First-principles data

Crystal & Symmetry & Method & Density of states within about 0.4 eV of the Fermi energy [states/eV per atom] \\
\hline
Pt$_2$Si (diplatinum silicide) & Pnma & LDA & 0.161 \\